[HSE06] amorphous mixed oxide of indium, gallium and zinc in the atomic proportions 2:3:1, O vacancy (charge +1; the missing O was bonded to 2 In and 2 Ga; nearest metals In at 2.0 Å, In at 2.4 Å, Ga at 2.4 Å, Ga at 2.7 Å and Zn at 3.1 Å) (remark: not checked against measurements; a learned potential made the glass; it may ionize in a larger cell): energy of charge state q minus the mean energy of states q−1 and q+1 (q is never stable when positive) = 1.14 eV
[r2SCAN with HSE06 band edges] calcium fluoride (space group Fm3̄m), La(Ca) (remark: a further charge may be stable; this method missed its lab check): lower end of the stable charge-state range = 0.00 e
[RPBE] atomic Cl adsorbed on bare Mo(110), coverage 0.89 per nm²: shortest bond length between an Cl atom of the adsorbate and an Mo atom of the surface = 2.52 Å
[PBEsol] Al₃Ir (space group P6₃/mmc), randomly distributed Al vacancies, 6.2 defects per 100 lattice sites, i.e. 8% of the Al sublattice (remark: the perfect host distorts too): typical nearest-neighbor distance d(Ir–Ir) = 4.10 Å, typical nearest-neighbor distance from Ir to Al = 2.42 Å, typical nearest-neighbor distance d(Al–Al) = 2.70 Å
[LDA] Zr-substituted perovskite SrTiO₃ (1 Zr on Ti sites per 4 formula units), (001) epilayer lattice-locked to SrVO₃, P4 symmetry, pseudocubic axes ordered a ≤ b, one domain, strain held constant at 0 K (remark: the same calculation in r2SCAN+rVV10 missed its lab check; for one orientation of the dopants; the cell is polar, so this may be a frozen ferroelectric's response; omits the quantum motion that keeps real SrTiO3 non-polar): effective out-of-plane k value over ±1 MV/cm = 39.9, out-of-plane induced polarization at 1 MV/cm (stiffer sense) = 3.28 μC/cm², out-of-plane energy storage density at 1 MV/cm (stiffer polarity) = 1.61 J/cm³
[PBEsol] wurtzite GaN containing 25 at.% boron relative to total cations, cell and ions relaxed to zero stress, one Ga₃₆B₁₂N₄₈ SQS cell, single ferroelectric domain (remark: the same calculation in r2SCAN+rVV10 missed its lab check): d33 piezoelectric coefficient = 0.6 pm/V, d31 piezoelectric coefficient = -0.9 pm/V, d15 piezoelectric coefficient = -1.9 pm/V, effective thin-film piezoelectric constant d33,f, clamped in plane, along c = 0.18 pm/V
[PBEsol + Landauer transport] C54 TiSi2(001) / 4 atomic planes of rock-salt TiN(001) / C54 TiSi2(001) junction, in bottom-up order, commensurate supercell of 5:12:5 surface cells, at most 3.9% strain, close-packed directions of adjacent crystals misoriented by 15° then 15°, a shortest and c longest (remark: the same calculation in r2SCAN missed its lab check on sharp joins of pure metals; an idealized interface; may not be converged): area-normalized resistance = 3.86 fΩ m², mean reflection coefficient for electrons = 66.8 %, Landauer G/A = 0.1733 ×10¹⁵ S/m²
[RPBE] cobalt monosilicide (space group P2₁3), off-center S on the Co site (remark: not checked against measurements): formation energy relative to the most stable S site in the extreme Co-rich limit, where a native defect has zero formation energy = 4.18 eV, formation energy relative to the most stable S site in the extreme Si-rich limit, where a native defect has zero formation energy = 0.73 eV, formation energy relative to the most stable S site, at the midpoint of the chemical potential range = 2.46 eV
[r2SCAN] titanium aluminide (space group P4/mmm), phosphorus trapped by the aluminum vacancy, P coordinated by 8 Ti and 4 Al, vacancy formation energy included, P referenced to P2 gas and removed Al to elemental Al (remark: not checked against measurements; run without spin, though r2SCAN would give the crystal moments): solution energy without ZPE correction = -1.47 eV, solution energy E_sol including zero-point energy = -1.46 eV
[PBEsol on HSE06 geometries] zinc(II) oxide, Fe(Zn), charge +1, spin 5/2, about C3v symmetry, nucleus: Fe with 4 O at 1.89 to 1.90 Å, part of the defect and with the most spin (remark: transition-metal guests' couplings missed their lab check; the orbital term is left out, and may be large): A_iso(⁵⁷Fe) = -14.3 MHz, axial component T of the ⁵⁷Fe hyperfine tensor (A∥ = a_iso + 2T) = 0.03 MHz
[ωB97M-V//r2SCAN+rVV10] hydroxylated ZrO₂(1̄11) in the monoclinic phase, with 4.5 bridging OH/nm², bis(ethylcyclopentadienyl)ruthenium adsorbed on a full inhibitor layer of aniline (bound by aniline + OH* → C6H6N* + H2O; 2.3 per nm²), less one molecule per cell,, 1.33 nm² supercell (remark: not checked against measurements): energy change on adsorption of the intact molecule (negative if bound) = -1.37 eV
[r2SCAN] silicon nitride (space group P6₃/m), β-Si₃N₄ structure, uniaxial compression along [101̄0], all other stress components relaxed: dilatation ΔV/V0 at an applied compressive strain of 12% = -6.0 %, dilatation ΔV/V0 at an applied compressive strain of 13% = -6.7 %, dilatation ΔV/V0 at an applied compressive strain of 14% = -7.3 %
[HISS] Si dangling bond (three C back bonds) near the interface of SiO₂ with the polar faces of 4H-SiC, 0.8 Å into the 4H-SiC from interface 1, the Si face, (0001), of 4H-SiC against SiO2, total charge 0, reaction: Si• + H2 → Si-H + H (remark: one path at one site in one model; the released atom ends up bonded, not free; the same calculation in HSE06 missed its lab check): Ea,fwd = 1.04 eV, reverse barrier = 2.45 eV, total-energy change from initial to final state = -1.41 eV
[r2SCAN] O vacancy in an W(110)/amorphous SiO₂/W(110) stack with 1.8 more O per nm², site in the amorphous SiO₂ film with 2 Si bonds, 5.7 Å from the electrode's outermost plane at interface 1, 8.8×10¹³ cm⁻² (remark: one site in one model; not checked against measurements): formation energy with EF at the electrode Fermi level, relative to O₂ molecules = 5.39 eV, scavenging energy for moving this site's O to an interstitial site inside the electrode (negative = favourable) = 5.80 eV, segregation energy of this site's O to the nearer interface (negative = segregation favored) = 1.15 eV
[scalar-relativistic CCSD(T)] an isolated pair of neutral Na and In atoms, lowest electronic state found, relative to the separate atoms (remark: not checked against measurements): energy relative to the separated atoms at R = 1.8 Å = 4.509 eV, energy relative to the separated atoms at R = 2 Å = 2.280 eV, energy relative to the separated atoms at R = 2.2 Å = 0.961 eV, energy relative to the separated atoms at R = 2.4 Å = 0.216 eV, energy relative to the separated atoms at R = 2.6 Å = -0.313 eV
[r2SCAN+rVV10] polar orthorhombic (Pca21) ZrO2 with Si on 6.25% of the cation sites, (001) film at -3% biaxial strain, one quasi-random Zr30Si2O64 cell: ρ = 6.085 g cm⁻³, effective polar phonon wavenumber = 325 1/cm